Rh at the Σ13 (510)[001] symmetric tilt grain boundary in bcc Mo, replacing the least crowded molybdenum atom, one solute atom for every 0.76 nm² by r2SCAN meta-GGA (remark: this method missed its lab check) -> ΔE_seg (bulk Mo substitutional reference, negative = exothermic segregation) -0.66 eV